Simulation summary

Formula  Symmetry  Case  Theory  Remark  Smallest bond distance r(F–F) at the defect (single-k-point sampling, 72-site cell) [angstrom]  Average distance between the defect Na and its 3 neighbouring F atoms in a supercell of 72 lattice sites sampled at a single k-point [angstrom]
cubic CaF$_{2}$  Fm$\bar{3}$m, No. 225  F-Na pair (F$_{i}$–Na$_{Ca}$), charge 0, Cs symmetry  PBEsol at r2SCAN's lattice  the structure may be metastable in r2SCAN; the structure changed as it relaxed  1.712  2.215